Simulation summary

r2SCAN meta-GGA run on amorphous Ga-Zn-O with Ga:Zn = 1:2, Zn atom (neighbours O at 1.90, 2.00, 2.05 and 2.16 Å; nearest metal Zn at 2.78 Å; 5.09 Å from the defect) at an O vacancy holding one H (charge 0; as H on metal; the missing O was bonded to 1 Ga and 3 Zn; nearest metals Ga at 2.0 Å, Zn at 2.0 Å, Zn at 2.3 Å, Zn at 2.4 Å and Ga at 3.6 Å) (remark: not checked against measurements; a learned potential made the glass; the isotropic part lacks core polarization; this form is never the stable one in HSE06) finished: contact hyperfine coupling to the Zn-67 nucleus = 9.0 MHz, principal ⁶⁷Zn HFCC (smallest in magnitude) = 8.7 MHz, intermediate-magnitude principal value of the ⁶⁷Zn hyperfine tensor = 8.9 MHz, ⁶⁷Zn hyperfine tensor eigenvalue of greatest magnitude = 9.5 MHz
HSE06 on r²SCAN geometries run on InGaZnO4 (amorphous, low density, 5.24 g/cm³), Zn atom (neighbours O at 1.87, 1.88 and 1.90 Å; nearest metal Ga at 2.83 Å; 2.78 Å from the defect) at an O vacancy holding one H (charge 0; as H on metal; the missing O was bonded to 2 Ga and 1 Zn; nearest metals Ga at 2.1 Å, Ga at 2.5 Å, Zn at 2.7 Å, Ga at 3.4 Å and In at 3.4 Å) (remark: not checked against measurements; a learned potential made the glass; the isotropic part lacks core polarization; this form is never the stable one in HSE06) finished: contact hyperfine coupling to the Zn-67 nucleus = -2.6 MHz, principal ⁶⁷Zn HFCC (smallest in magnitude) = -2.2 MHz, intermediate-magnitude principal value of the ⁶⁷Zn hyperfine tensor = -2.7 MHz, ⁶⁷Zn hyperfine tensor eigenvalue of greatest magnitude = -2.9 MHz
r2SCAN meta-GGA run on amorphous Ga-Zn-O with Ga:Zn = 1:1, Zn atom (neighbours O at 1.90, 1.95 and 2.04 Å; nearest metal Ga at 2.68 Å; 2.38 Å from the defect) at an O vacancy (charge +1; the missing O was bonded to 2 Ga and 1 Zn; nearest metals Ga at 1.6 Å, Ga at 2.0 Å, Zn at 2.4 Å, Zn at 3.1 Å and Zn at 3.2 Å) (remark: not checked against measurements; a learned potential made the glass; the isotropic part lacks core polarization; this form is never the stable one in HSE06) finished: contact hyperfine coupling to the Zn-67 nucleus = 137 MHz, principal ⁶⁷Zn HFCC (smallest in magnitude) = 123 MHz, intermediate-magnitude principal value of the ⁶⁷Zn hyperfine tensor = 127 MHz, ⁶⁷Zn hyperfine tensor eigenvalue of greatest magnitude = 161 MHz